interstitial oxygen near the interfaces of SiO₂ on the polar basal faces of 4H-SiC, 5.0 Å into the amorphous SiO2 from interface 2, the C face, (000-1), of 4H-SiC against SiO2, bonded to 2 Si at charge 0, bonded to 2 Si at charge -2
functional: HISS
remark: one site in one model; includes a wider rearrangement of the stack; the defect moves or rebonds away from this site; not converged with the cell's size; its depth differs with its charge; the same calculation in HSE06 missed its lab check
(-1/-2) charge transition level above the VBM of 4H-SiC: 2.51 eV